DFT results

At the DFT-PBE level, Ca2NH (P-3m1, no. 164) (shear strain of +1.5% between the [11-20] and [1-100] directions) shows an energy relative to the unstrained structure of 0.507 meV per atom and a stress in shear of 0.655 GPa.

According to DFT-PBE, a two-dimensional structure of hafnium sulfide HfS2 (uniaxial ε = +1% along the shortest lattice translation) has an energy relative to the unstrained structure of 0.816 meV per atom and a uniaxial membrane stress (negative in compression) of 0.756 N/m.